Calculated properties

| crystal | space group | system | functional | result |
|---|---|---|---|---|
| (11-20)-oriented Sc2Al surface | P6_3/mmc, hexagonal | 9.8-Å-thick slab | PBE | mean distance to the nearest neighbour 2.922 Å; distance between the film's outermost nuclei 7.749 Å; shortest distance between two atoms 2.820 Å |
| ordered In0.5Ga0.5S | - | ultrathin sheet | PBE | mean distance to the nearest neighbour 2.402 Å; height between the outermost atoms 4.936 Å; lattice constant a 6.521 Å; mean distance from In to its 4 nearest neighbours 2.583 Å; mean distance from Ga to its 4 nearest neighbours 2.430 Å |
| (10-10)-oriented Cr3NiSb4 surface | P-3m1, trigonal | 3.4-Å-thick slab | PBEsol | mean distance to the nearest neighbour 2.496 Å; distance between the film's outermost nuclei 2.695 Å; shortest distance between two atoms 2.438 Å |
| (10-10)-oriented CoPd surface | P6_3/mmc, hexagonal | 4.6-Å-thick slab | PBEsol | mean distance to the nearest neighbour 2.451 Å; distance between the film's outermost nuclei 3.477 Å; shortest distance between two atoms 2.345 Å |
| (100)-oriented SnCuO2 surface | P4/nmm, tetragonal | 3.8-Å-thick slab | PBEsol | mean distance to the nearest neighbour 2.000 Å; distance between the film's outermost nuclei 1.919 Å; shortest distance between two atoms 1.908 Å |
| Sb2SeSTe | P2/m, monoclinic | ultrathin sheet, 1L | PBE+D3(BJ) | mean distance to the nearest neighbour 2.788 Å; height between the outermost atoms 7.263 Å; lattice constant a 4.038 Å; lattice constant b 6.995 Å |
| (001)-oriented face-centered cubic Pt surface | - | 7.8-Å-thick slab | LDA | mean distance to the nearest neighbour 2.707 Å; distance between the film's outermost nuclei 5.693 Å; shortest distance between two atoms 2.707 Å |
| B2 WMo | Pm-3m | (110) surface, 9.0 Å film | PBE | mean distance to the nearest neighbour 2.679 Å; distance between the film's outermost nuclei 6.630 Å; shortest distance between two atoms 2.663 Å |
| ordered Sn0.5Ge0.5Se2 | P2/m, monoclinic | ultrathin sheet, 2-layer slab | PBE+D3(BJ) | mean distance to the nearest neighbour 2.613 Å; height between the outermost atoms 9.102 Å; mean spacing of the layers 5.952 Å |
| (110)-oriented thortveitite-type In2Si2O7 surface | - | 5.2-Å-thick slab | PBE | mean distance to the nearest neighbour 1.736 Å; distance between the film's outermost nuclei 4.236 Å; shortest distance between two atoms 1.645 Å |
| (11-20)-oriented InBSb2 surface | P3m1, trigonal | 4.0-Å-thick slab | PBEsol | mean distance to the nearest neighbour 2.349 Å; distance between the film's outermost nuclei 3.069 Å; shortest distance between two atoms 2.199 Å |
| (110)-oriented IrRhZnGe surface | F-43m, cubic | 8.6-Å-thick slab | PBE | mean distance to the nearest neighbour 2.561 Å; distance between the film's outermost nuclei 7.063 Å; shortest distance between two atoms 2.497 Å |